DFT results

| Formula | Space group | Case | Theory | Remark | Result |
|---|---|---|---|---|---|
| hydroxylated α-Al2O3(0001), with 15.3 bridging OH per nm² | - | reaction O-H* + O-Y(OH)2* → (O)2Y(OH)* + H2O (condensation; following O-H* + YCp3 → O-Y(C5H5)2* + CpH and then O-Y(C5H5)2* + H2O → O-Y(C5H5)(OH)* + CpH and then O-Y(C5H5)(OH)* + H2O → O-Y(OH)2* + CpH; the grafted Y is bonded to one O and two OH of the surface), 1.37 nm² cell | rev-vdW-DF2//r²SCAN+rVV10 | not checked against measurements | activation energy 0.62 eV; transition-state energy relative to the adsorbed products 0.01 eV; effective activation barrier E_eff (maximum height of any state above any preceding state, desorption included) 1.49 eV |
| SiH2I2 adsorbed on Si-terminated TaSi2(10-12) precovered with 7.9 CH3O per nm² | - | 1.53 nm² cell | rev-vdW-DF2 | this method missed its lab check on clean surfaces; the surface itself rearranges; the layer rearranges into a lower form than its reference; an adsorbed state may be short-lived; it may split as it lands; the layer has a lower arrangement that the search missed; the search may have missed a lower arrangement of the layer; may include a further rebuilding of the surface; it binds differently on the clean surface | change in adsorption energy relative to the clean surface (positive = weaker binding) 0.77 eV |
| free-standing slab model of the anatase (I41/amd) TiO2 (101) surface containing 6 cation layers | - | 2×1, bare, 1 Ce for Ti per cell (39 Å²), dopants in the cation layer just beneath the outermost one | one-shot HSE06 on r²SCAN+rVV10 orbitals and geometries | not checked against measurements; the k-mesh can miss a band edge | dopant-side surface ionization potential 8.38 eV; IP (far surface) 8.39 eV |
| cubic diamond (C) | - | Mo substitutional, lowest formation energy configuration for each q | DD-r²SCAN | - | (0/+) CTL above the VBM 0.79 eV; pressure coefficient of ε(+1/0) − EV 1 meV/GPa; pressure coefficient of EC − ε(+1/0) 4 meV/GPa |
| initially clean Si(100)-p(2×2) with buckled dimers after adsorption of 10.2 S atoms per nm² | - | reaction 1/2 S2(g) → S(surface), surface area of 1.18 nm² per cell | HSE06//r²SCAN+rVV10 | r2SCAN+rVV10 missed its lab check on metals; a rebuilt layer, which a real surface needn't reach | cumulative average reaction energy up to this coverage, starting from zero -2.12 eV; average reaction energy from 6.8 per nm² to this coverage -1.67 eV |
| Ru(0001) with hcp-site O at one-quarter-monolayer coverage in a (2×2) arrangement | - | band of the skeletal bend at N bonded to two C and two Ru (mixed with the antisymmetric Ru-N stretch of N bonded to two C and two Ru; the 2nd highest in wavenumber of 3 such; one mode per cell) at the reacting site after the step Ti(NMe2)4 → Ti(NMe2)3* + NMe2*, in-plane cell area of 1.0 nm² | PBEsol | such values missed their lab check in r2SCAN+rVV10; the product may have lower forms | ω_harm 439 cm⁻¹ |
| reactant complex of the gas-phase reaction HfCl4 + Si(OH)3(Si(OH)3) → Hf(Si(OH)3)Cl3 + SiCl(OH)3 | - | singlet; second reactant: a molecular model of an oxygen vacancy, which is an Si-Si bond; surface modeled: silica | PBE0-D3(BJ)//ωB97X-D3(BJ) | not checked against measurements | enthalpy minus the summed enthalpies of the isolated reactants, all at 298 K -125.5 kJ mol⁻¹ |
| solid Sr(C9H10BN6)2 (C9H10BN6 has SMILES c1cnn([BH-](n2cccn2)n2cccn2)c1) | - | molecular crystal, space group P21/c, Z = 4 in the primitive cell | r²SCAN-D4//rev-vdW-DF2 | the same calculation in rev-vdW-DF2 missed its lab check on differences between like compounds; melting and decomposition are ignored; this method overstates metal-organics' vapor pressures, on average over tenfold | log₁₀(P_sat/Pa) at 25 °C -7.2; log₁₀(P_sat/Pa) at 150 °C 0.5; log₁₀(P_sat/Pa) at 200 °C 2.5; log₁₀(P_sat/Pa) at 250 °C 4.0; temperature giving 1 Torr saturation vapor pressure over the solid 463 K |
| the gas-phase dissociative electron attachment e⁻ + NbCl4(OtBu) → NbCl3(OtBu) + Cl⁻ | - | - | ωB97M-V//ωB97X-D3(BJ) | not checked against measurements | thermodynamic energy threshold E_thr at 0 K -0.52 eV |
| elementary step *N2H4 → 2 *NH2 on Rh(111) in the presence of 9.9 preadsorbed CO species per nm² | - | in-plane cell area 1.01 nm² | optB88-vdW//rev-vdW-DF2 | not checked against measurements | ΔE_rxn (species adsorbed separately) -0.31 eV |
| reaction MoCp(CO)2(NO)* → Mo(cyclo[CCHCHCHCH])(CO)2(NO)* + H* on Mo(321) precovered with 10.8 H per nm² | - | in-plane cell area 1.67 nm² | harmonic transition-state theory on r²SCAN+rVV10//rev-vdW-DF2 | the same calculation in rev-vdW-DF2 missed its lab check on clean surfaces' barriers; may be too fast, as any rise to the separated fragments isn't counted | log10 of the unblocked reaction probability per gas-surface encounter at 300 °C (no blocking by the layer) 0.0 |
| Si dangling bond back-bonded to three Si atoms near the HfO2/Si(001) interface | - | 0.7 Å into the Si from interface 2, the lower (001) face of Si against HfO2, total charge 0, reaction: Si-Cl + H2O → Si-OH + HCl | r²SCAN+rVV10 | one path at one site in one model; an end point may not be fully relaxed; the path dips below its end; not checked against measurements | reaction energy ΔEr (EFS − EIS) -0.41 eV |
| monoclinic (P21/c) HfO2 with N on 1.56% of the anion sites and H on 1.56% of the anion sites | - | fully relaxed Hf32O62NH supercell | r2SCAN | not checked against measurements | total energy relative to the ferroelectric orthorhombic phase (Pca21) -69.4 meV per formula unit |
| pristine (-111) facet of m-ZrO2 | - | I atom (bonded to Zr of the surface; accepting an H bond from O) of reacted HI (split into I (on Zr) and H (on O)), θ = 0.75 nm⁻² | PBEsol ΔSCF on r²SCAN+rVV10 geometries | not checked against measurements; other products may be lower | I 3d5/2 BE shift (reference: I attached to H in HI vapor) -3.45 eV |
| Ru at the Σ9 (111)/(-1-15)[1-10] asymmetric tilt grain boundary in fcc Cu | - | dopant on Cu site, 1.0 dopant atoms/nm² | r2SCAN | a lower structure may exist | minimum Ru-Cu internuclear distance 2.54 Å; net atomic charge of the Ru solute from Bader analysis -0.23 e; change in grain boundary normal expansion with respect to the clean boundary 0.02 Å |
| amorphous In-Zn-O with In:Zn = 1:5 | - | O atom (neighbours Zn at 1.88 Å (which has 3 O), Zn at 1.90 Å (4 O), Zn at 1.92 Å (4 O); 3.35 Å from the defect) at an O vacancy (charge 0; the missing O was bonded to 4 Zn; nearest metals Zn at 1.6 Å, Zn at 1.7 Å, Zn at 1.8 Å, Zn at 2.0 Å and Zn at 3.4 Å), convolved with a 1 eV broadening function, energies calibrated on the observed peak of ZnO | LAK with a full core hole on r²SCAN geometries | such values missed their lab check; a learned potential made the glass | oxygen K-edge XAS onset (0.25 Mb cross-section threshold) 531.12 eV; normalized first moment of the O K-edge XAS spectrum over 528–548 eV 538.54 eV; location of the 1st of 4 maxima in the O K-edge absorption cross-section 534.8 eV; photon energy of O K-edge absorption peak 2 of 4 539.0 eV; O K-edge XANES peak position (peak 3 of 4) 544.0 eV; energy position of peak 4 of 4 in the O K-edge X-ray absorption near-edge structure 545.9 eV |
| monoclinic HfO2 | P21/c | In on Hf's site next to interstitial H, net spin 1 μB at charge -1 and 0 μB at charge -2, in a metastable form at charge -1 | HSE06 | one charge is never the lowest (negative U); the pair isn't bound at some charges | mass-weighted atomic displacement between the relaxed -1 and -2 charge states 3.66 amu^½ Å; maximum atomic displacement between charge states -1 and -2 0.52 Å |
| Hf-site Nb near the a-HfO2/a-SiO2 interface | - | a-HfO2 side, 0.2 Å from interface 2, site with 7 O nearest neighbors | HSE06 | one site in one model; not converged with the cell's size; this method missed its lab check | effective correlation energy U_eff at charge state 0 0.98 eV; effective correlation energy U_eff at charge state -1 0.64 eV |
| short-circuited Rh(111)/Hf0.5Zr0.5O2(111)/Rh(111) capacitor with the film in the ferroelectric Pca2_1 phase | - | 6 cation planes thick, ordered alloy, fcc Rh strained to fit the film, abrupt single-domain model, polarization counted from cubic fluorite, with 1/2 O removed for each outermost cation at its top interface, polarized toward the top interface | TASK on r²SCAN+rVV10 geometries | not checked against measurements | Δ(E_CBM − EF) at the top interface relative to the stoichiometric termination -0.32 eV |
| lutetium–mercury neutral-atom pair in isolation | - | lowest-energy electronic solution found, vs. two non-interacting atoms | scalar-relativistic LDA | not checked against measurements | interatomic potential at 2.8 Å -0.718 eV |
| Mn substituting for Ni at the (111) twin boundary in MnP-type NiSi | - | 0.88 solute atoms per nm² | PBEsol + Landauer transport | the same calculation in r2SCAN missed its lab check on pure metals' clean boundaries; what a magnetic solute adds depends strongly on the functional; may not be converged | specific resistance of the spin-up channel 3.05 fΩ m²; spin-down RA product 3.25 fΩ m² |
| inward diffusion of F at the Si/Ti-terminated Ti5Si3(0001) surface | - | the most weakly bound atom of an adsorbed layer of 10.4 F atoms/nm² (5 per cell), with the others left on the surface, from its most stable site on the surface to that up to 2.15 Å deep | rev-vdW-DF2 + harmonic transition-state theory | not checked against measurements; metastable, as a structure with one of the layer's atoms under the surface lies lower | log10 k (k in s⁻¹) at 200 °C 1.0; log10 k (k in s⁻¹) at 300 °C 3.1; log10 k (k in s⁻¹) at 400 °C 4.5 |
| aqueous-phase H3PO4 attack cleaving the B–O linkage of a B(OH)2-OSi(OH)3 cluster representing borosilicate glass | - | associative pathway, 6 additional explicit waters, etchant concentration 1 mol/L | LC-ωPBE-D3(BJ)/SMD//B3LYP-D4 | this method missed its lab check; the change with temperature is unreliable | log10 of the Eyring rate constant per bond (s⁻¹) at 80 °C and 1 M etchant 2.4; log10 of the Eyring rate constant per bond (s⁻¹) at 160 °C and 1 M etchant 2.3 |
| single Al adatom on bare rutile TiO2(110) | - | - | r²SCAN+rVV10 | this method missed its lab check on metal adatoms; the program warned about an electronic state; may depend on the cell and k-mesh; depends on the slab's thickness; one such structure, met by chance | ΔE_ads relative to the free atom, after incorporation into or rearrangement of the surface -5.318 eV |
| reaction HfCpCl3* → Hf(cyclo[CCHCHCHCH])Cl3* + H* on Si-terminated HfSi(210) (axes b < c < a) | - | - | RPBE//rev-vdW-DF2 | the barrier may be too low, as DFT didn't follow the whole path | forward activation barrier from the adsorbed reactant 0.89 eV; transition-state energy relative to the gas-phase reactant 0.42 eV |
| HfZrO4 | Pc | Ta on Hf's site next to Y on Zr's site, polar orthorhombic phase, Hf and Zr in alternate (001) planes, charge +1, spin 1/2, about C1 symmetry, nucleus: Hf with 7 O at 2.09 to 2.26 Å, 2.11 Å from the atom with the most spin | r²SCAN on HSE06 geometries | a lower, rearranged state exists; the isotropic part lacks core polarization | A_iso(¹⁷⁷Hf) -18.3 MHz; ¹⁷⁷Hf anisotropic hyperfine parameter b (A∥ = a + 2b) -0.55 MHz |
| bare Co(0001) substrate | - | ordered monolayer of the thiol C11H22S (R-SH → RS* + ½ H2, R = undec-10-enyl), areal density 4.76 nm⁻², 1-molecule supercell | BEEF-vdW on rev-vdW-DF2 geometries | this kind of calculation missed its lab check; such changes were mostly too negative | ΔΦ -1.30 eV |
| CaF2 | Fm-3m | N migration by the interstitial mechanism, path: the lowest for long-range travel, charge -1 | r2SCAN | a rival form or path lies close; the supercell may bias an open shell's anisotropy; not checked against measurements | strain derivative of the migration barrier for biaxial strain in the (001) plane (tensile positive), minimum over orientations -52 meV/%; highest slope of migration energy vs. tensile biaxial strain in the (001) plane among hop orientations -35 meV/%; (∂Em/∂ε)_min over orientations, uniaxial stress along [110], tension positive -32 meV/%; max. dE_m/dε over orientations (uniaxial stress ∥ [110], tensile ε > 0) 6 meV/% |
| zinc-blende BAs | - | H interstitial, total magnetic moment 1 μB for q = 0 and 0 μB for q = -1, metastable configuration at q = -1 | HISS + one-dimensional multiphonon theory with HSE06 coupling | such values missed their lab check badly, and real capture can be far faster | direct multiphonon-emission cross section for conduction-band electron capture at 300 K, q = 0 1.5e-15 cm² |
| Al(C2H5) adsorbed on the (100) facet of NiAl with Al as the terminating layer | - | - | rev-vdW-DF2 | - | net Bader charge of the adsorbate 0.27 e; ΔΦ upon adsorption (1 adsorbate per 1.0 nm²) 0.16 eV; upper end of the adsorbate's harmonic vibrational spectrum 2983 cm⁻¹ |
| amorphous Ga-Zn-O with Ga:Zn = 2:1 | - | O atom (neighbours Ga at 1.83 Å (which has 4 O), Ga at 1.86 Å (4 O), Ga at 1.89 Å (4 O)), quenched, defect-free, sample ID 2, 1 eV broadening applied, energy calibrant: measured ZnO peak | r²SCAN with a full core hole | such values missed their lab check; a learned potential made the glass | oxygen K-edge XAS onset (0.25 Mb cross-section threshold) 533.27 eV; normalized first moment of the O K-edge XAS spectrum over 528–548 eV 538.99 eV; O K-edge XAS peak position (only peak) 537.4 eV |
| β-ZrF4(100) with one added ZrF4 unit | - | ligand transfer F* + AlCl3 → Cl* + AlFCl2, which hands Cl to the added Zr atom (originally bonded to 6 F), surface area of 1.54 nm² per cell | ωB97M-V//r²SCAN+rVV10 | not checked against measurements | adsorption energy of the reactant in the initial state, negative when bound -1.97 eV; energy of the separated products relative to the separated reactants 0.09 eV; E(adsorbed products) − E(separated reactants) -1.25 eV; desorption energy of the product molecule 1.33 eV |